DFT results

BaHgSe2 (R-3m) by DFT-PBEsol → formation energy from the elements -1.05 eV/atom
PbHgSe2 (P-6m2, no. 187) by rev-vdW-DF2 → formation energy from the elements -0.10 eV/atom
WCr7N8 (P3m1) by PET-OMat-S (machine-learned potential) → formation energy from the elements -0.54 eV/atom
TaWCSi (R3m, no. 160) by DFT-PBEsol (remark: doubtful: it includes the strain energy of another functional's geometry) → formation energy from the elements -0.18 eV/atom
TiSeTe (P-6m2, no. 187) by r2SCAN+rVV10 → formation energy from the elements -0.91 eV/atom
CsBa2PI2 (P-6m2, no. 187) by LAK → formation energy from the elements -1.68 eV/atom
Cd2SSe (C2, no. 5) by DFT (LDA) → formation energy from the elements -0.60 eV/atom
NaAlS2 (I41/amd) by SevenNet-l3i5+D3(BJ) (machine-learned potential) → formation energy from the elements -1.20 eV/atom
Ge3Si (P-4m2) by vdW-DF → formation energy from the elements 0.03 eV/atom
Mn2GeMoO7 (Cm, no. 8) by DFT-PBEsol → formation energy from the elements -1.72 eV/atom
Pb2SSe (P-1, no. 2), P-1 order by LAK (remark: doubtful: it includes the strain energy of another functional's geometry) → formation energy from the elements -0.64 eV/atom
Ba2La2Mn4O11 (Cmmm, no. 65) by PBE+U → formation energy from the elements -2.81 eV/atom